[PET-OMAD-S (machine-learned potential)] Ag3SbSe3 (No. 161) (remark: doubtful: it relaxed to a cell whose proportions differ from the given one's by over 8%): cell volume per atom = 23 Å³ per atom